First-principles data

| compound | space group | system | theory | remark | result |
|---|---|---|---|---|---|
| VSi2 (vanadium disilicide) | P6222 | Br at a vacancy trap on the V sublattice, Br next to 4 V and 8 Si, one Si atom moved from its own site to a site of V, including the vacancy's formation, Br taken from Br2 gas, removed V referred to the pure element | RPBE on rescaled r2SCAN geometries | not checked against measurements | solution energy without ZPE correction 7.11 eV; zero-point-corrected dissolution energy (zero-point term from r²SCAN) 7.14 eV |
| reaction Ni(tmeda)Cl* → NiCl* + tmeda* on Ni(111) | - | tmeda: tetramethylethylenediamine | rev-vdW-DF2 | this method missed its lab check; only an estimate, as no saddle converged | transition-state energy relative to the adsorbed reactant 1.29 eV |
| single Cs atom on Se-deficient freestanding monolayer 1H-WSe2, two neighbouring Se atoms removed from the top surface | - | where it lands from below | r2SCAN+rVV10 | - | Bader effective charge of Cs, positive for electron loss 0.89 e; Hirshfeld magnetic moment of Cs 0.00 μ_B; total magnetic moment 1 μ_B; distance of closest approach between Cs and Se atoms 3.48 Å |
| β-Ga2O3 | C2/m | Mo on Ga's site, charge +1, spin 1, on the Ga site with 6 O at a mean 2.00 Å, about C1 symmetry, nucleus: Ga with 6 O at 1.92 to 2.13 Å, 3.16 Å from the atom with the most spin | HSE | - | ⁶⁹Ga quadrupole coupling constant 12.2 MHz; asymmetry parameter η 0.39; Voronoi spin population of the atom 0.007 electrons; s contribution to the site's PAW-sphere spin magnetisation 0.005 electrons; Np↑ − Np↓ in the atom's PAW sphere 0.002 electrons |
| wurtzite gallium mononitride | - | nearest-neighbor In_Ga–F_i pair, charge 0, spin 1/2, about C1 symmetry, nucleus: Ga with 4 N at 1.93 to 1.95 Å, 4.54 Å from the atom with the most spin | HSE | this charge is never the stable one | ⁶⁹Ga quadrupole coupling constant 3.99 MHz; asymmetry parameter η 0.30; Voronoi spin population of the atom 0.005 electrons; s contribution to the site's PAW-sphere spin magnetisation 0.001 electrons; Np↑ − Np↓ in the atom's PAW sphere 0.004 electrons; Nd↑ − Nd↓ in the atom's PAW sphere 0.001 electrons |
| O interstitial near the Si(111) interface with SiO2 | - | 0.7 Å into the Si from interface 1, bonded to 2 Si at charge 0, bonded to 2 Si at charge -2 | r²SCAN | one site in one model; one charge is only metastable; its rebonding leaves an atom further out short of a bond; the same calculation in HSE06 missed its lab check | defect level (0/-1) above EV of silicon 3.19 eV; defect level (0/-2) above EV of silicon 2.15 eV; defect level (-1/-2) above EV of silicon 1.11 eV |
| one H atom on freestanding graphene bearing a divacancy whose 4 pore-rim carbon atoms have been exchanged for O | - | where it lands | rev-vdW-DF2 on r2SCAN+rVV10 geometries | - | total spin magnetic moment 0.00 μ_B |
| sapphire (aluminum(III) oxide) | - | nearest-neighbor La_Al–O_i pair, charge -1, spin 1/2, about C1 symmetry, nucleus: Al with 6 O at 1.82 to 2.18 Å, 1.85 Å from the atom with the most spin | DD-PBE0 on HSE06 geometries | this charge is never the stable one; the isotropic part lacks core polarization | ²⁷Al Fermi contact coupling A_iso -12.6 MHz; ²⁷Al anisotropic hyperfine constant b (A∥ = a + 2b) 0.81 MHz |
| the reaction TiCl* → Ti* + Cl* on Si/Ti-terminated Ti5Si3(0001) | - | - | harmonic transition-state theory on r2SCAN+rVV10//rev-vdW-DF2 | the same calculation in rev-vdW-DF2 missed its lab check on barriers; run without spin, with rev-vdW-DF2's change with spin added; the program warned about an electronic state | log10 kb (s⁻¹ per site, unit coverages) at 300 °C 5.3 |
| single Co adatom on the Ta(110) surface alloy with 25 at.% Pb in the outermost layer | - | - | transition-state theory on r2SCAN+rVV10 | not checked against measurements; the adatom is metastable, as it's lower once it enters or rearranges the surface; functionals disagree on its spin; the added element's arrangement is assumed | per-path rate constant for hopping in the lowest-barrier direction at 25 °C 1.2e-06 s⁻¹; per-path rate constant for hopping in the lowest-barrier direction at 100 °C 0.0065 s⁻¹; per-path rate constant for hopping in the lowest-barrier direction at 250 °C 110 s⁻¹; per-path rate constant for hopping in the lowest-barrier direction at 400 °C 25000 s⁻¹ |
| Zr at the coincidence interface of Rh(111) with Ta-terminated WC-type TaN(0001) | - | most stable site, one solute atom per 1.00 nm², matched at 16:13 surface cells, rotated by 13.9°, TaN strained by 1.5% and 1.5% | r²SCAN | an idealized interface, with no sites tried inside the TaN | distance between the zirconium solute and its closest rhodium neighbor 2.67 Å; Bader charge of solute Zr 1.71 e; Hirshfeld magnetic moment of the Zr solute 0.00 μ_B; zirconium solute atomic volume from Voronoi analysis 14.6 Å3 |
| HfZrO4 | Pc | Mg on Hf's site next to a vacancy of O, on the O site with 2 Hf + 1 Zr neighbours at a mean 2.11 Å, net spin 1 μB at charge +1 and 0 μB at charge 0 | r²SCAN | one charge is never the lowest (negative U); such barriers missed their lab check, and real ones can be far lower | classical electron-capture energy barrier from the crossing of the configuration-coordinate curves, initial charge +1 2.05 eV |
| diamond(111), with one H on each top C atom, after adsorbing 18.3 O per nm² | - | removal of one surface atom as CO(g), 0.88 nm² cell | rev-vdW-DF2//r2SCAN+rVV10 | not checked against measurements; an upper bound | lowest-energy removal cost among the sites examined, any ligands taken off the surface 5.89 eV |
| monoclinic zirconium(IV) oxide | P21/c | W_Zr center, charge -1, spin 3/2, about C1 symmetry, nucleus: W with 6 O at 2.03 to 2.23 Å, part of the defect and with the most spin | HSE | - | Voronoi spin population of the atom 2.235 electrons; s contribution to the site's PAW-sphere spin magnetisation 0.108 electrons; Np↑ − Np↓ in the atom's PAW sphere 0.005 electrons; Nd↑ − Nd↓ in the atom's PAW sphere 2.084 electrons; f-electron spin density integrated over the atomic PAW sphere 0.002 electrons |
| Br/GaAs(110) with 8.9 Br atoms nm⁻² adsorbed on the originally clean surface | - | removal of one surface atom as AsBr3(g), 1.35 nm² cell | RPBE//r2SCAN+rVV10 | not checked against measurements; a rebuilt layer, which a real surface needn't reach; an upper bound | lowest-energy removal cost among the sites examined, any ligands taken off the surface 2.43 eV |
| amorphous ternary oxide containing indium and gallium in a mole ratio of 1 to 5 | - | O atom (of a hydroxyl; neighbours Ga at 1.89 Å (which has 4 O), Ga at 2.00 Å (5 O); H at 0.967 Å; 0.97 Å from the defect) at interstitial H (charge +1; as a hydroxyl; nearest metals Ga at 2.5 Å, Ga at 2.5 Å, Ga at 2.7 Å, Ga at 2.8 Å and Ga at 3.1 Å) | LAK with a full core hole on r2SCAN geometries | such values missed their lab check; a learned potential made the glass | O K-edge XAS onset shift vs. the same atom in the defect-free structure 1.16 eV; O K-edge NEXAFS centroid shift referenced to the same atom without the defect 0.71 eV |
| aqueous-phase reaction between HF and SiH(OH)(GeH3)2 forming SiHF(GeH3)2 and H2O | - | undissociated molecules at 1 mol/L in pure water, no explicit solvent | ωB97M-V/C-PCM//B3LYP-D4 | checked against only a few measurements | change in Gibbs energy on reaction at 25 °C -28.2 kJ mol⁻¹ |
| a-In–Ga–Zn–O with cation ratio In:Ga:Zn = 2:3:1 | - | Zn atom (bonded to 4 O; 3.01 Å from the defect) at an O vacancy with one H 2.9 Å away (charge -1; as H on metal; the missing O was bonded to 1 In and 2 Ga; the metals nearest to the vacant site are Ga at 1.4 Å, Ga at 1.6 Å, In at 2.2 Å, Ga at 2.8 Å and Ga at 3.5 Å) | HSE06 on r2SCAN geometries | such values missed their lab check; a learned potential made the glass; metals trap two of the electrons, and in HSE06 such forms are almost never as stable as charge +1 | ⁶⁷Zn NMR quadrupolar coupling parameter C_Q -28.0 MHz |
| amorphous ternary oxide containing indium and zinc in a mole ratio of 1 to 2 | - | Zn atom (bonded to 4 O at 1.94 to 2.15 Å), defect-free, quenched sample 4 | HSE06 on r2SCAN geometries | such values missed their lab check; a learned potential made the glass | ⁶⁷Zn NMR quadrupolar coupling parameter C_Q -27.3 MHz |
| SiMe2(NMe2)2 adsorbed on amorphous HfO2 with 6.7 F per nm² | - | coverage 0.84 per nm², intact | RPBE-D3//r2SCAN+rVV10 | not checked against measurements; one small patch, and a learned potential made the glass; the surface is metastable, as it has a lower form | adsorption energy E_ads (negative = exothermic) -1.63 eV |
| attack by HF2⁻(aq) on the SiON model cluster Si(OH)3-OSi(NH2)3 with rupture of the Si–O bond | - | 3 further explicit waters, etchant at 1 mol/L, associative path | LC-ωPBE-D3(BJ)/SMD//B3LYP-D4 | this method missed its lab check | overall free-energy barrier ΔG‡ (25 °C, largest climb from the reactants or any earlier minimum) 47.4 kJ mol⁻¹; log10 of the Eyring rate constant per bond (s⁻¹) at 25 °C and 1 M etchant 4.5 |
| diamond (Fd-3m) with Sb on 3.12% of the C sites (5.5×10²¹ cm⁻³) | - | periodic array of neutral dopants, at the undoped r2SCAN lattice, no spin-orbit coupling | r²SCAN | not checked against measurements | v_doped/v_undoped (band velocity at the Fermi surface, supercell folding corrected) 0.90; Fermi-surface spectral weight of the unfolded band 82 %; Sb-projected weight of the band at EF 20 %; fraction of the band on the replaced host atom prior to doping, at the Fermi surface 3.1 % |
| intermediate on the aqueous pathway for Ge–O bond cleavage by HF plus H3O⁺ in the Ge(OGeH3)2(OH)–OGeH3 cluster representing GeO2 | - | 3 further explicit waters, etchant at 1 mol/L, its parts already together, associative path; at this point: adduct | ωB97M-V/SMD//B3LYP-D4 | - | WBI of the Ge–O bond to the leaving group 0.43; intrinsic atomic orbital (IAO) charge on the Ge center 1.75 e; charge of the departing O atom in the intrinsic atomic orbital basis -0.78 e; bond order (Wiberg) of the new Ge–F linkage 0.46 |
| a-In–Ga–Zn–O with cation ratio In:Ga:Zn = 3:1:2 | - | O atom (bonded to 1 In, 1 Ga and 1 Zn; 2.72 Å from the defect) at an O vacancy with one H 3.3 Å away (charge -1; as H on metal; the missing O was bonded to 3 In and 1 Zn; the metals nearest to the vacant site are In at 1.7 Å, In at 2.1 Å, In at 2.5 Å, In at 2.7 Å and Zn at 3.7 Å) | LAK on r2SCAN geometries | such values missed their lab check; a learned potential made the glass; it may ionize in a larger cell; metals trap two of the electrons, and in HSE06 such forms are almost never as stable as charge +1 | C_Q (e²qQ/h) of ¹⁷O 5.17 MHz |
| interstitial H in amorphous In-Ga-Sn-Zn oxide (In:Ga:Sn:Zn = 2:1:1:2) | - | 145-atom sample no. 2 | r²SCAN | a learned potential made the glass; not checked against measurements; the RPA puts such levels lower in energy | Ec − E(+1/-1) between the ground-state sites of the two charge states (q = -1: hydride only) -1.37 eV |
| H transfer from adsorbed CH3CH2CH2 to the Si/Ti-terminated C54-TiSi2(131) surface (unit cell with a < b < c) to give CH3CHCH2* and H* | - | - | r2SCAN+rVV10//rev-vdW-DF2 | not checked against measurements | energy of reaction with all species adsorbed separately 0.25 eV |
| adsorbate-free Al(111) | - | band of the bend of CH bonded to two C (mixed with the bend of CH bonded to two C and Ru; bend of CH bonded to Al and two C; the 2nd highest in wavenumber of 6 such; one mode per cell) at the reacting site after the step RuCp2 → Ru(C5H5)* + C5H5*, 1.1 nm² cell | r2SCAN+rVV10 | not checked against measurements; the product may have lower forms | IR band intensity per simulation cell (electric field along the surface normal) 0.0 km/mol |
| interstitial-type Ga defect near the boundary of non-crystalline Al2O3 on non-crystalline InGaZn4O7 | - | 0.2 Å into the amorphous Al2O3 from interface 1, bonded to 4 O at charge +3, bonded to 3 O + 2 Zn at charge +1 | HISS | one site in one model; one charge is only metastable; includes a wider rearrangement of the stack; the defect moves or rebonds away from this site; not converged with the cell's size; its depth differs with its charge; the same calculation in HSE06 missed its lab check | E(+3/+2) − EV, with EV of amorphous InGaZn4O7 3.67 eV |
| Hf(NH3)I* fragmentation step giving HfI* + NH3* on a HfN(100) slab with an Hf/N mixed termination | - | - | r2SCAN+rVV10//rev-vdW-DF2 | the same calculation in rev-vdW-DF2 missed its lab check; the saddle is mainly another motion than the bond's breaking | transition-state energy relative to the adsorbed reactant 0.84 eV |
| the reaction Si2Cl6* → 2 SiCl3* on Co/Si-terminated CoSi2(110) | - | - | harmonic transition-state theory on rev-vdW-DF2 | this method missed its lab check on barriers; DFT didn't follow the whole path | log10(kf/s⁻¹) at 200 °C 8.3; log10(kf/s⁻¹) at 300 °C 9.0; log10(kf/s⁻¹) at 400 °C 9.4; log10 kb (s⁻¹ per site, unit coverages) at 300 °C -5.4; log10 γ at 300 °C, γ = reaction probability per gas-surface collision -3.4 |
| bare Rh(111) following nitrogen adsorption, 16.1 × 10¹⁴ cm⁻² N added | - | 0.75 nm² cell | RPBE//r2SCAN+rVV10 | a rebuilt layer, which a real surface needn't reach; r2SCAN+rVV10 missed its lab check on level shifts; r2SCAN+rVV10's magnetism here may be an artefact | Φ 5.42 eV; ΔWF vs. unmodified surface 0.43 eV |
| Ta4Pd3Te16 | C2/m | r2SCAN structure, axes b < c < a | r2SCAN with spin–orbit coupling | without dispersion, so weakly bound layers or chains may lie too far apart | vF (Fermi-surface average) 3.06 ×10⁵ m/s |